Computed values

* α-cristobalite SiO2(101) with 4.9 single silanols per nm², band of the skeletal bend at CH bonded to two C and Ir (mixed with the antisymmetric Ir-C stretch of CH bonded to two C and Ir; the 2nd highest in wavenumber of 4 such; 2 modes per cell) at the reacting site after the step O-H* + Ir(MeCp)(chd) → O-Ir(chd)* + MeCpH (chd = 1,3-cyclohexadiene), 1.6 nm² cell: r²SCAN+rVV10 (remark: such values missed their lab check in r2SCAN+rVV10; the product may have lower forms; less sure, as it couples to atoms that were held) harmonic wavenumber (intensity-weighted mean) 620 cm-1, harmonic wavenumber with D in place of H 572 cm-1